Simulation summary

[SCAN] IrNaS2 (space group P-3m1) (remark: doubtful: it includes the strain energy of another functional's geometry): formation energy = -0.85 eV/atom
[HSE06] GaPdSc (space group Pnma) (remark: doubtful: it includes the strain energy of another functional's geometry): formation energy = -1.00 eV/atom
[r2SCAN+rVV10+SOC] As3Ga5Sb2 (space group I-4m2) (remark: doubtful: it includes the strain energy of another functional's geometry): formation energy = -0.31 eV/atom
[r2SCAN+D3(BJ)] I4SSeSr4 (space group C2/m): formation energy = -2.28 eV/atom